Calculated properties

formula & symmetry & system & functional & remark & result \\
\hline
reaction Ru(chd)(CO)3* → Ru(cyclo[CH2CHCHCHCHCH])(CO)3* + H* on Ru(0001) precovered with 7.5 H per nm² & - & 1.59 nm² cell, chd: 1,3-cyclohexadiene & harmonic transition-state theory on rev-vdW-DF2 & this method missed its lab check on clean surfaces' barriers; may be too fast, as any rise to the separated fragments isn't counted & log₁₀ of the forward rate constant kf (s⁻¹) at 200 °C 9.6; log₁₀ of the forward rate constant kf (s⁻¹) at 300 °C 10.5; log₁₀ of the forward rate constant kf (s⁻¹) at 400 °C 11.1; log10 of the reactive uptake coefficient at 300 °C, excluding site blocking by the layer 0.0 \\
amorphous Si3N4 with 4.3 NH2 and 4.3 NH per nm² & - & reaction [C2H3O2]* + Hf(MeCp)2Me(OMe) → Me* + [C2H3O2]Hf(MeCp)2(OMe) (Hf(MeCp)2Me(OMe) = methoxo(methyl)bis(methylcyclopentadienyl)hafnium) at a full inhibitor layer of acetic acid (bound by AcOH + NH2* → C2H3O2* + NH3; 4.3 per nm²), less one molecule per cell,, 1.16 nm² cell & HSE06-D3(BJ)//r2SCAN+rVV10 & not checked against measurements; its edge-sharing tetrahedra may be unusually reactive; one patch of a glass that a learned potential made; the slab has a lower form & final-state energy with products adsorbed, relative to reactants at infinite separation -1.50 eV; reaction energy from the separated reactants to the separated products -0.59 eV \\
zinc blende gallium arsenide & - & point defect Ti_Ga, charge +1, no free-carrier scattering, 1e20 defects/cm³ & HSE06 (partly with r2SCAN force constants) + T-matrix and Boltzmann transport & the same calculation in r2SCAN missed its lab check on dopants that give free carriers; from a small supercell, whose images affect the defect strongly & lattice thermal conductivity κL at 300 K in the mass-only approximation for defect scattering 44.0 W/m-K \\
homogeneous gas reaction WO2Cl2 + SiF2 → WO2(SiClF2)Cl (bond insertion) & - & - & CCSD(T)//ωB97X-D3(BJ) & the same calculation in ωB97M-V missed its lab check on transition metals' reaction enthalpies; a species has a lower, rearranged form & ΔH_rxn at 298 K -102.2 kJ/mol \\
180° domain wall parallel to (10-10) in CdS (wurtzite, P6_3mc) & - & the zigzag inversion boundary IDB*, at -3% biaxial strain across the polar axis & r2SCAN+rVV10 & not checked against measurements; small changes of the gap are unreliable & calculated band gap (of a single domain, on the supercell's k-mesh) 1.51 eV; calculated band gap (with the walls, on the supercell's k-mesh) 1.54 eV; ΔEv (relative to single domain) 0.02 eV; conduction band offset relative to a single domain 0.05 eV \\
In-Ga-Zn oxide (amorphous, 1:3:6 metal atomic ratio) & - & O atom (bonded to 1 Ga and 3 Zn; 3.18 Å from the defect) at an O vacancy holding one H (charge -1; as H on metal; the missing O was bonded to 1 Ga and 3 Zn; nearest metals Ga at 1.7 Å, Zn at 2.0 Å, Zn at 2.7 Å, Zn at 3.1 Å and Zn at 3.2 Å) & r²SCAN & not checked against measurements; a learned potential made the glass; it may ionize in a larger cell; metals trap two of the electrons, and in HSE06 such forms are almost never as stable as charge +1; without the cell's charged background, about 0.2 eV higher per unit of positive charge; with the core hole its sign may differ & O 1s binding energy shift in the initial-state approximation, relative to the O mean in the pristine film 0.14 eV; initial-state contribution to the O 1s binding energy shift, referenced to the same atom with no defect present 0.00 eV \\
monoclinic (P21/c) Hf0.5Zr0.5O2 where Ga and Sc occupy 3.12% and 3.12% of the cation sites and compensating vacancies occupy 1.56% of the O sites & - & stress-free, one quasi-random Hf15Zr15GaScO63 cell & r2SCAN+rVV10 & not checked against measurements & shortest axis of the pseudocubic unit cell 5.116 Å; length of the middle pseudocubic axis 5.190 Å; maximum pseudocubic lattice parameter 5.269 Å \\
non-polar orthorhombic (Pbcn) HfO2 with Al on 12.5% of the cation sites and compensating vacancies on 3.12% of the O sites, with the dopants filling adjacent cation planes in turn, normal to the polar phase's b axis & - & stress-free, Hf28Al4O62 cell & r2SCAN+rVV10 & - & average volume per cation 35.15 Å³ \\
thin melt-and-quench MoO2 overlayer on the (211) surface of bcc Mo & - & layer of 41 atoms per nm², mean of 2 samples, 146 Å² surface cell & r2SCAN + Boltzmann transport & this method missed its lab check; a learned potential made the layer; a lower electronic state was found but not used & complement of the specularity parameter, 1 - p (0 for specular scattering) 0.690; resistivity increase due to surface scattering times film thickness, per surface, for thick films, averaged over the direction of current flow 7.92 μΩ cm nm; excess resistivity × film thickness per surface, thick-film limit, for current flow along [1-1-1] 6.58 μΩ cm nm; excess resistivity × film thickness per surface, thick-film limit, for current flow along [01-1] 9.25 μΩ cm nm \\
reactant complex of the gas-phase abstraction Pt(MeCp)(CH3)3 + OH → Pt(MeCp)(CH2)(CH3)2 + H2O & - & doublet & PBE0-D3(BJ)//ωB97X-D3(BJ) & not checked against measurements & enthalpy relative to the separated reactants at 298 K -18.7 kJ/mol \\
(001) surface of SnF4 & - & reaction Sn* + 4 F* + pyridine(g) → Sn vacancy + SnF4(py)(g) (py = pyridine) at a top Sn atom (originally bonded to 6 F), 1.65 nm² cell & RPBE//r2SCAN+rVV10 & not checked against measurements & ΔE_overall per atom removed 0.59 eV \\
AlMe2Cl adsorbed on bare θ-TaN(0001), ending in Ta & - & coverage 1.12 per nm², intact & r2SCAN+rVV10 & the surface is metastable, as it has a lower form; at best metastable, as a reacted form is lower in r2SCAN+rVV10 & adsorbate net charge from Bader analysis -0.63 e; adsorbate-induced work-function shift, Δφ -0.87 eV \\
bare C54-TiSi2(001) & - & O atom (bonded to 2 Si and Ti of the surface) of reacted NO (split into N (on Si and Ti) and O (on Si and Ti)), coverage 0.64 per nm² & PBEsol ΔSCF on r2SCAN+rVV10 geometries & not checked against measurements; the thin slab distorts; the surface is metastable, as it has a lower form; other products may be lower & O 1s binding energy shift relative to O bonded to 2 H in gas-phase H2O, with the work function of the adsorbate-free surface added -4.48 eV \\
wurtzite GaN & P63mc & Bi on Ga's site, neutral, 1e20 defects/cm³, averaged over directions & PBEsol (partly with r2SCAN force constants) + T-matrix and Boltzmann transport & the same calculation in r2SCAN missed its lab check & phonon heat conductivity at a temperature of 200 K 99.4 W/m-K; phonon heat conductivity at a temperature of 400 K 64.5 W/m-K; phonon heat conductivity at a temperature of 600 K 48.9 W/m-K \\
atomic O adsorbed on bare tetragonal W2N(001), of the β-Mo2N type & - & coverage 0.68 per nm² & vdW-DF2 & the same calculation in r2SCAN+rVV10 missed its lab check; the clean slab has a lower form in this method; the surface is metastable, as it has a lower form & ΔE_ads (negative means binding) -6.74 eV; binding energy relative to ½ O2 (negative = more stable than ½ O2) -4.04 eV \\
the reaction SiHCl2* → SiHCl* + Cl* on Si-terminated PtSi(011) (axes b < a < c) & - & - & rev-vdW-DF2 & not checked against measurements & reaction energy for separately adsorbed reactants and products -0.33 eV \\